{"formula": "TiWCu2Ge4", "sg": "P4mm", "xc": "PET-OMat-S (machine-learned potential)", "bulk modulus [GPa]": 128}
{"formula": "TaVCu6Zn4", "sg": "I4/mmm", "xc": "DFT-HSE06", "bulk modulus [GPa]": 130}
{"formula": "half-Heusler HfIrAs", "sg": "F-43m", "xc": "DFT-PBEsol", "bulk modulus [GPa]": 178}
{"formula": "TaCuAl", "sg": "Imma", "xc": "EAM (force field)", "remark": "doubtful: it relaxed to a cell whose proportions differ from the given one's by over 8%", "bulk modulus [GPa]": 122}
{"formula": "KHI2", "sg": "R-3m", "xc": "DFT-HSE06", "bulk modulus [GPa]": 7}
{"formula": "LiBeZrAu", "sg": "F-43m", "xc": "PET-MAD-S 1.6 (machine-learned potential)", "bulk modulus [GPa]": 114}
{"formula": "CaS2", "sg": "Cmcm", "xc": "SevenNet-l3i5 (machine-learned potential)", "bulk modulus [GPa]": 37}
{"formula": "Sr4Sb2O", "sg": "I4mm", "xc": "DFT-PBEsol", "bulk modulus [GPa]": 42}
{"formula": "Ga2Al3As3Sb2", "sg": "Imm2", "xc": "MACE-MPA-0+D3(BJ) (machine-learned potential)", "bulk modulus [GPa]": 69}
{"formula": "Ca3Zn", "sg": "P-6m2", "xc": "MACE-MPA-0 (machine-learned potential)", "bulk modulus [GPa]": 20}
{"formula": "CuNiSb", "sg": "P4/nmm", "xc": "DFT-PBEsol", "bulk modulus [GPa]": 124}
{"formula": "Mg2La4TlGaN2", "sg": "I4/mmm", "xc": "DFT-HSE06", "bulk modulus [GPa]": 74}
{"formula": "CaTiIrIn", "sg": "F-43m", "xc": "PET-OMat-S (machine-learned potential)", "bulk modulus [GPa]": 110}
{"formula": "Ra4SO3", "sg": "C2/m", "xc": "DFT-PBEsol", "bulk modulus [GPa]": 39}
{"formula": "LiCd2AlS4", "sg": "I-42m", "xc": "DFT-PBEsol", "bulk modulus [GPa]": 52}
{"formula": "Ga6P3SbAs2", "sg": "Cm", "xc": "PET-MAD-S 1.6 (machine-learned potential)", "bulk modulus [GPa]": 67}
{"formula": "Ba3MgAg2", "sg": "P4/mmm", "xc": "DFT-PBEsol", "bulk modulus [GPa]": 24}
{"formula": "Ge5Si3C6", "sg": "Cm", "xc": "DFT-PBEsol", "bulk modulus [GPa]": 156}
{"formula": "YZrSb", "sg": "P4/nmm", "xc": "PET-MAD-S 1.6 (machine-learned potential)", "bulk modulus [GPa]": 73}
{"formula": "Ta3Nb3Ir2", "sg": "Pmm2", "xc": "SevenNet-0 (machine-learned potential)", "bulk modulus [GPa]": 221}
{"formula": "ZrHfS3Se", "sg": "P3m1", "xc": "rVV10", "bulk modulus [GPa]": 38}
{"formula": "InAlGa2Sb4", "sg": "I-4", "xc": "DFT-PBEsol", "bulk modulus [GPa]": 50}
{"formula": "GaAl4P5", "sg": "I-4", "xc": "GFN1-xTB (tight binding)", "bulk modulus [GPa]": 65}
{"formula": "RbLiCdO2", "sg": "P3m1", "xc": "DFT-PBEsol", "bulk modulus [GPa]": 62}